| crystal | space group | system | method | remark | result |
|---|---|---|---|---|---|
| Ge1 Ni4 Si3 | Pm, #6 | +1.5% uniaxial deformation along [100], cell otherwise fixed | GGA-PBE | - | average nearest-neighbor distance 2.315 Å; minimum first-shell coordination distance d_min of Ge 2.366 Å; maximum first-shell bond length around germanium 2.768 Å |
| Ca₃La₃Sn₂ intermetallic | Pmmm, #47 | ε_biax = -4.5% in the (001) plane | optB88-vdW | - | atomic volume 31 Å³ per atom |
| Al4PAs3 | Cm | Cm order with 46% unlike pairs | GGA-PBE | - | density 3.306 g/cm3; average nearest-neighbor distance 2.432 Å; a-axis lattice constant 13.90 Å; b 8.025 Å; c-axis lattice parameter 6.948 Å; lattice angle β of the conventional cell 109.5 deg |
| Ba₃ZrOsO₇ (barium zirconium osmium oxide) | I4mm, #107 | - | optB88-vdW | - | net magnetic moment μ 0.0 μB per atom |
| LiMgN (lithium magnesium nitride) | P4₂/mmc, #131 | - | GGA-PBEsol | - | ΔE_f -0.7 eV/atom |
| In2GaP2As | Imm2 | - | PBE+D4 | doubtful: it includes the strain energy of another functional's geometry | ΔE_f -0.2 eV/atom |
| Ca₃Mn₂Al₇ intermetallic | R-3m, #166 | - | GGA-PBE | - | a-axis lattice constant 5.572 Å; c-axis lattice parameter 26.37 Å |
| TiWCB | R3m | - | RPBE | - | atomic volume 11 Å³ per atom |